{"compound": "Ba4HfO6(10-11) slab", "space_group": "R-3c, rhombohedral", "system": "Ba-terminated, with O beneath, from the bulk band edges", "method": "hybrid DFT (HSE06)", "conduction band minimum below the vacuum level [eV]": 0.1}
{"compound": "La3RhO6", "space_group": "R-3", "system": "(14-50) surface, ending in LaO2 over LaRhO2, from the bulk band edges", "method": "hybrid DFT (HSE06)", "IP [eV]": 4.5}
{"compound": "CaMoF6(0001) slab", "space_group": "R-3, rhombohedral", "system": "terminated by 3 F, with Mo beneath, from the bulk band edges", "method": "hybrid DFT (HSE06)", "IP [eV]": 8.0}
{"compound": "BaAgTeF", "space_group": "P4/nmm, tetragonal", "system": "Te vacancy (V_Te), in the growth environment that most promotes this defect", "method": "r2SCAN+rVV10 with HSE06 band edges", "defect formation energy with E_F halfway between the VBM and CBM [eV]": 1.86}
{"compound": "Ba2MgB6O12", "space_group": "R-3", "system": "Li on Mg's site", "method": "r2SCAN with HSE06 band edges", "remark": "further charges may be stable", "zero-phonon line energy E_ZPL for capture of an electron by the defect with charge 0 [eV]": 5.48, "Franck-Condon shift d_FC for capture of an electron by a center of charge 0 [eV]": 1.37, "mean energy of the phonons coupled to electron capture by a center of charge 0 [meV]": 108, "classical electron capture barrier ΔE_b (initial charge 0) [eV]": 3.09, "E_em (radiative e⁻ capture, initial charge 0) [eV]": 4.11, "emission linewidth at 300 K for electron capture by the 0 charge state [eV]": 0.92}
{"compound": "Cu2InAlS4", "space_group": "I-4, tetragonal", "system": "H in an interstitial position (H_i), in the growth environment that most promotes this defect", "method": "r2SCAN with HSE06 band edges", "defect formation energy with E_F halfway between the VBM and CBM [eV]": 1.76}
{"compound": "KScO2", "space_group": "R-3m", "system": "O vacancy, in the growth that favours it most", "method": "r2SCAN with HSE06 band edges", "remark": "further charges may be stable", "defect formation energy with E_F halfway between the VBM and CBM [eV]": 0.72}
{"compound": "ZrNb2C2", "space_group": "Immm", "system": "(103) surface, ending in Nb over ZrC2", "method": "DFT (r2SCAN)", "surface formation energy [J m-2]": 2.1}